hybrid DFT (HSE06) predicts that In6P2As3Sb in P-4m2 has an energy of formation of -0.31 eV/atom.

DFT-LDA predicts that ScInTeS5 in P1 has a mean electron mass of 1.10 m_e.

DD-RSH-CAM predicts that CsLiSnBr4Cl2 in C2 (under biaxial strain of -3% in the (001) plane) has a calculated smallest direct gap of 5.367 eV.

hybrid DFT (HSE06) predicts that Ba2SnPbO6 in C2/m (+1% strain applied along the [100] axis) (remark: without LO-TO splitting) has a top optical phonon of 712 cm-1.

DFT (r2SCAN) gives MnNb2Rh3 in P4/mmm (remark: not the ground state; without LO-TO splitting) a top optical phonon of 241 cm-1.

hybrid DFT (HSE06) gives SrMgZn in P4/nmm a volume of 29.0 Å³/atom.

MACE-MPA-0 (machine-learned potential) gives Gd3ScO in Pm-3m (remark: not the ground state) a volume of 23.8 Å³/atom.

hybrid DFT (HSE06) gives NiRh2 in I4/mmm a volume of 12.6 Å³/atom.

SevenNet-l3i5 (machine-learned potential) gives CaAuAs in P63mc an elastic constant C44 of 16.67 GPa, a Poisson's ratio (Hill average) of 0.333, a longitudinal speed of sound in a polycrystal of 3.189 km/s, a transverse speed of sound in a polycrystal of 1.596 km/s and an elastic Debye temperature of 187.8 K.

Experimentally, Mg2GeO4 (spinel, Fd-3m) has an optical gap of 5.1 eV (film, spectroscopic ellipsometry). SCAN0 gives magnesium orthogermanate in Imma (P = 12 GPa) a calculated band gap of 6.29 eV.

PET-OMat-S (machine-learned potential) gives B2PAs in P-4m2 (remark: without LO-TO splitting) a top optical phonon of 746 cm-1.

r2SCAN+D3(BJ)-ATM gives LiAl2NbO6 in R3 a calculated band gap of 4.01 eV.

DFT (PBEsol) predicts that BeCd2ZnTe4 in R3m (under biaxial strain of +1% in the (0001) plane) has an energy relative to the unstrained cell of 1.466 meV/atom and a mean in-plane stress, positive in tension of 0.790 GPa.

DFT (PBEsol) predicts that MoTa3Nb2C3 in P3m1 has a phonon-limited resistivity at 300 K of 20.5 μΩ cm.

DFT (r2SCAN) gives V2NbC2 in C2/c a density of 6.487 g/cm³, a mean distance to the nearest neighbour of 2.021 Å, a lattice constant a of 5.228 Å, a lattice constant b of 8.790 Å, a lattice constant c of 5.222 Å and a β of the conventional cell of 111.0 °.

MACE-MPA-0 (machine-learned potential) predicts that CsPdH3 in P63/mmc has a lowest optical phonon at the zone centre (negative if imaginary) of 12.09 cm⁻¹.